First-principles data

With PBEsol, we obtain for Co3Al (Pm-3m) a unit-cell parameter a of 3.530 Å, a ρ of 7.694 g/cm3, an average nearest-neighbour interatomic distance of 2.496 Å and a minimum nearest-neighbour distance of 2.496 Å.

Calculations on an isolated sheet of BiAlS3 (P3m1) (number of layers: 3) with PBE+D3(BJ) (remark: doubtful) yield a work function of 3.7 eV.

With PBE, we obtain for the (110) surface of TiVGe4 (F222) (8.6 Å film) a magnetic moment per atom of 0.2 μ_B/atom.

With PBE+D3(BJ), we obtain for a neutral Ti antisite on the Sn site (site 1 of 2) in ordered TiSnS3.5Se0.5 (P3m1) (36-atom host supercell, chemical potentials taken from the elemental phases) an E_form of -2.1 eV.

Calculations on ordered TaAs0.5P0.5 (Imm2) with vdW-DF-C09 yield an electronic density of states near the Fermi level (within about 0.4 eV) of 0.205 states/eV per atom.

Calculations on the In2GaPAs2(010) surface (Imm2) (8.3 Å thick) with PBE+D3 (remark: doubtful: it includes the strain energy of another functional's geometry) yield a surface energy γ of 0.7 J/m².

With PBEsol, we obtain for In substituting for Si (site 2 of 4) in Zr3TiSi4 (Pm) (1 in 16) an energy of substitution of 2.0 eV.

Calculations on Ag2Cu3Al5 (C2/m) with SevenNet-0 (machine-learned potential) yield a bulk modulus of 96 GPa.

With PET-OMat-S (machine-learned potential), we obtain for a neutral vacancy on the Mg sublattice (site 1 of 2) in ordered MgSn0.5Si0.5N2 (I-4) (32-atom host supercell, chemical potentials taken from the elemental phases) an E_form of 6.1 eV.

With PET-OMat-S (machine-learned potential), we obtain for the TaW5(100) surface (P2/m) (10.9 Å thick) a surface energy γ of 3.6 J/m².

Calculations on the (110) surface of zinc-blende AlP (F-43m) (13.5 Å film) with HSE06 yield a theoretical direct gap E_g,dir of 2.155 eV. Experiment gives bulk AlP (F-43m) a smallest direct gap of 3.6 eV (298 K, at zone centre).

Calculations on Cd6Se5S (P31m) with Stillinger-Weber (force field) yield a Θ_D (elastic) of 265.9 K.

With PBE+D3(BJ), we obtain for a sheet of SnPtSe4 (P2/m) (1 layer) a theoretical energy band gap of 0.8 eV.

Calculations on an isolated sheet of ordered Hf0.75Zr0.25S0.5SeTe0.5 with r2SCAN yield an IP of 5.3 eV.

Calculations on FePtNi (P3m1) with SevenNet-0 (machine-learned potential) yield a cell volume per atom of 13 Å³ per atom.

Calculations on a S-on-Cl substitution in vacancy-ordered double perovskite cesium titanium(IV) chloride (site fraction 1/24) with MACE-MPA-0 (machine-learned potential) yield an energy of substitution of 2.1 eV.

With MACE-MPA-0+D3(BJ) (machine-learned potential), we obtain for an isolated sheet of As2SSe2 (Cm) (1 monolayer) a cleaving energy of 0.4 J/m².

With PBEsol, we obtain for a neutral Cd interstitial in CdAs2 (I4122) (24-atom cell, As-rich) an E_form of 1.1 eV.

Calculations on a Zr-on-Nb substitution (next to 4 C and 1 N) in Nb2Cr2CN (P4mm) (site fraction 1/8) with PBEsol yield an electronic density of states near the Fermi level (within about 0.4 eV) of 0.490 states/eV per atom.

Calculations on the WGeSi(010) surface (Cm) (4.6 Å thick) with PBEsol yield an electronic density of states near the Fermi level (within about 0.2 eV) of 0.559 states/eV per atom.

With r2SCAN, we obtain for ordered Ga0.2Al0.8As (Cm) (remark: doubtful) an effective mass of electrons of 0.33 m₀.

With SevenNet-l3i5 (machine-learned potential), we obtain for ordered GaP0.8As0.2 (Cm) a ΔH_f of -0.4 eV/atom.

With GFN1-xTB (tight binding), we obtain for Ta substituting for Mo in a sheet of MoSe2 (under +0.5% of biaxial strain in its plane, 1 in 12) a theoretical max. energy gap near E_F of 1.569 eV and a theoretical HOMO-LUMO energy gap ΔE_HL of 0.000 eV.

Calculations on ordered W0.5Mo0.5Co3 (P-6m2) with LDA yield an electronic density of states near the Fermi level (within about 0.4 eV) of 0.979 states/eV per atom and a largest single-site spin moment (m_max) of 0.005 Bohr magnetons.

With MACE-MPA-0 (machine-learned potential), we obtain for a neutral Co antisite on the Pt site in CoPtNi (P3m1) (27-atom host supercell, chemical potentials taken from the elemental phases) an E_form of 0.0 eV.

With LDA, we obtain for the (11-20) surface of ZnSnN2 (P-6m2) (7.3 Å film) an electronic density of states near the Fermi level (within about 0.2 eV) of 0.232 states/eV per atom.

With PBE, we obtain for the ordered InSbSe0.5Te2.5(010) surface (Cm) (6.4 Å thick) a theoretical energy band gap of 0.7 eV.

Calculations on the RuNi(110) surface (P4/mmm) (7.3 Å thick) with PBEsol yield an electronic density of states near the Fermi level (within about 0.2 eV) of 1.702 states/eV per atom.

With PBE, we obtain for the (100) surface of epsilon-Cu3Sb (Pmmn) (6.4 Å film) an electronic density of states near the Fermi level (within about 0.2 eV) of 0.265 states/eV per atom.

With PBE+D3(BJ), we obtain for an isolated sheet of Bi3Sb3Se5S4 (remark: doubtful: it includes the strain energy of another functional's geometry) a mixing energy relative to isostructural BiSbS3 and BiSbSe3 sheets of -2.624 meV per atom.

With r2SCAN, we obtain for ordered Ge0.75Si0.25 (Imm2) a unit-cell parameter a of 3.954 Å, a lattice constant b of 13.05 Å, a c-axis length of 6.835 Å, a ρ of 4.633 g/cm3, an average nearest-neighbour interatomic distance of 2.410 Å and a shortest distance between non-H atoms of 2.386 Å.

Calculations on a (10-10) film of FeSe (about 10 Å thick) with PBE yield a magnetic moment per atom of 1.0 μ_B/atom.